2H-TaS₂ (#194), 2D sheet, 2L / r2SCAN+D3(BJ) / mean NN distance 2.468 Å / vertical distance between the top and bottom atoms 9.268 Å / average spacing between adjacent layers 6.163 Å
CaSn2O3 (Pnma) / r2SCAN+D3(BJ) / E_f -2.02 eV atom⁻¹